DFT results

Within LDA, GaI4LiNa2 in I4/mmm is found to have an elastic modulus C33 of 52.47 GPa, an elastic modulus C44 of 7.69 GPa, a highest phonon frequency at q = 0 for the cell used in the calculation of 215.2 1/cm, a Poisson's ratio (Voigt–Reuss–Hill average) of 0.282, a speed of sound (longitudinal, polycrystalline) of 2.953 km/s and a vt (polycrystal) of 1.627 km/s.
Ba2SrO3 in Cmcm (at 1.5 GPa) was studied in GGA-PBEsol, where its atomic volume equals 18 A^3/atom.
CCa2Ge2Os2 in C2/m was studied in HISS, where its atomic volume equals 18 A^3/atom.
Within HSE06+D3(BJ), PoSe8Te3 in C2 is found to have a CBM effective mass of 0.12 m_e.
Within LDA, HfTi2Zn in I4/mmm is found to have an electronic density of states near the Fermi level (within about 0.2 eV) of 0.806 states/eV per atom and an average band velocity magnitude at EF of 2.373 10⁵ m/s.
Within r2SCAN+D3(BJ), GaAlAs2 in P3m1 (+1.5% biaxial strain in the (0001) plane) is found to have a computed bandgap of 1.1 eV.
Within HSE, Pb4Mg2S3Se3 in C2/m is found to have a formation energy from the elements of -0.8 eV/atom.
Within HSE, Fe2Mn2Ni in I4mm (under uniaxial strain of -0.5% in the [001] direction) is found to have an atomic volume of 14 A^3/atom.
Si3C in P-4m2 (+1.6% biaxial strain in the (001) plane, other dimensions held) was studied in M06-SX, where its computed bandgap equals 0.0 eV.
AlFe3Ga2Ni3Ta3 in Imm2 was studied in GGA-PBEsol, where its electronic density of states near the Fermi level (within about 0.4 eV) equals 0.732 states/eV per atom, its spin polarization ratio near the Fermi energy equals -0.73 %, its polycrystalline shear modulus in the Voigt-Reuss-Hill approximation equals 56.59 GPa, its Hill-averaged Young's modulus equals 155.6 GPa, its highest phonon frequency at q = 0 for the cell used in the calculation equals 329.4 1/cm and its maximum local spin moment equals 0.980 μB.
trigonal Se in P3121 (+0.75% uniaxial strain along [1-100]) was studied in rVV10 (remark: doubtful: it relaxed to a cell whose proportions differ from the given one's by over 8%), where its strain energy equals 0.089 meV atom⁻¹ and its uniaxial stress (+ tensile, − compressive) equals 0.141 GPa.
Within GGA-PBEsol, CuSc2AsS2 in I-4m2 is found to have a hole effective mass (harmonic mean over directions) of 1.088 m_e, an elastic modulus C11 of 99.13 GPa, an elastic modulus C12 of 53.41 GPa, an elastic modulus C13 of 64.26 GPa and an elastic modulus C33 of 80.65 GPa.
Within GW (G₀W₀@r2SCAN), AlPS4 in I222 is found to have a computed Eg^dir of 4.731 eV.
HfOTi2 in Cmmm was studied in r²SCAN, where its electronic density of states near the Fermi level (within about 0.2 eV) equals 0.472 states/eV per atom, its average band velocity magnitude at EF equals 3.643 10⁵ m/s, its orientationally averaged unscreened plasma frequency equals 3.818 eV and its ρ × λ (directional average) equals 14.73 10⁻¹⁶ Ω m².
ordered Ba0.5Ca0.5PdO3 in Amm2 was studied in GGA-PBEsol, where its elastic-constant Debye temperature TD equals 445.0 K.
Within r²SCAN, CsRbS in P42/mmc is found to have a CBM effective mass of 0.36 m_e.
HfRuI6 in P-31m was studied in LDA+SOC (remark: doubtful), where its hole effective mass (harmonic mean over directions) equals 2.541 m_e.
Within HSE, In2GaAl2P5 in I-4m2 (+1.5% shear strain between [110] and [001]) is found to have a computed bandgap of 2.2 eV.
AlC2Ta2Zr3 in P3m1 was studied in GGA-PBEsol (remark: without LO-TO splitting), where its highest Γ-point phonon frequency equals 641 1/cm.
W2P3 in P-6m2 was studied in GW (G₀W₀@PBEsol), where its electronic density of states near the Fermi level (within about 0.2 eV) equals 0.228 states/eV per atom.
Within rigid-ion Morse (force field), SnGe3O8 in R-3 (remark: doubtful: the cell and its end members may not have kept one structure) is found to have a mixing energy relative to SnO2 and GeO2 in the Pa-3 structure of -40.38 meV atom⁻¹.
Within GGA-PBEsol, SrCa2F6 in P-31m (+1.6% biaxial strain in the (0001) plane) (remark: without LO-TO splitting) is found to have a highest Γ-point phonon frequency of 381 1/cm.
Within GGA-PBEsol, Cu2InSn4 in R-3m (under biaxial strain of -2% in the (11-20) plane) is found to have a lowest optical phonon frequency at Γ (imaginary shown as negative) of 54.34 1/cm.
Within r²SCAN, CoN2Si in P6_3/mmc (remark: without LO-TO splitting) is found to have a highest Γ-point phonon frequency of 896 1/cm.